First-principles data

| Compound | Theory | Result |
|---|---|---|
| TiN(100) grown on Mo2N(001) | r2SCAN+rVV10 | work of separation (WoS) 3.92 J m-2; closest atomic contact across the interface 2.09 Å; work function of TiN minus that of Mo2N -0.937 eV |
| YCuO2(11-20) grown on ZnO(10-10) | r2SCAN+rVV10 | work of separation (WoS) 1.57 J m-2; closest atomic contact across the interface 1.99 Å; interface dipole Δ -0.770 eV |
| NbB2(10-11) grown on TaB2(10-11) | r2SCAN+rVV10 | work of separation (WoS) 4.01 J m-2; closest atomic contact across the interface 1.78 Å; work function of NbB2 minus that of TaB2 -0.102 eV |
| Fm-3m ScAs(100) on P212121 BaSiO3(001) | r2SCAN+rVV10 | closest atomic contact across the interface 2.16 Å; interface dipole Δ 2.71 eV |
| Pm-3m TiIr3(100) on F-43m GaSb(100) | r2SCAN+rVV10 | closest atomic contact across the interface 2.49 Å; interface dipole Δ 0.724 eV |
| NaRhO2(10-14) deposited on Si(100) | r2SCAN+rVV10 with HSE06 band edges | valence-band edge of NaRhO2 above that of Si -0.616 eV; conduction-band edge of NaRhO2 above that of Si 1.52 eV |
| Pmc21 InGaN2(100) [wurtzite (11-20)] on P4mm BaTiO3(100) | r2SCAN+rVV10 | work of separation (WoS) 2.70 J m-2; closest atomic contact across the interface 1.99 Å; interface dipole Δ -0.673 eV |
| P63/mmc Ru(10-11) on P63/mmc V2GaC(0001) | r2SCAN+rVV10 | work of separation (WoS) 6.27 J m-2; closest atomic contact across the interface 2.36 Å; work function of Ru minus that of V2GaC 0.188 eV |